Calculations on CuAgGe₂N₂O₂ [Pm, No. 6] with mBEEF yield a conduction-band effective mass of 0.45 mₑ.